Computed values

With GGA-PBEsol, we obtain for ZrO2 in the tetragonal P42/nmc phase with 3.12% gadolinium and 3.12% niobium substitution on the cation sublattice (no applied stress, one SQS realization with cell contents Zr30GdNbO64) (remark: the same calculation in r2SCAN+rVV10 missed its lab check) a total energy relative to the ferroelectric orthorhombic phase (Pca21) of 19.7 meV per formula unit.
Calculations on NiSi thermal ALD (Ni(Me-amd)2/purge/Si2H6/purge) on NiSi(111) with mixed Ni/Si termination (doses: 10 Pa for 2 s then 100 Pa for 10 s, with 5 s purges, Me-amd: N,N'-dimethylacetamidinate) with a mean-field microkinetic model on optB88-vdW//rev-vdW-DF2 (worse than guessing on published processes) (remark: this model missed its lab check; growth from the precursor alone may be false; the precursor already loosens a ligand as it lands; the model has no sink for the precursor's carbon, so any that stays limits growth; saturation is unsure, as dense layers rebuild the surface; no growth of NiSi, with solid C favoured; that may be false, as this functional puts deposition too far uphill) yield a net Ni loading per cycle at T = 100 °C of 0.00 atoms/nm² and a net Si loading per cycle at T = 100 °C of 0.00 atoms/nm².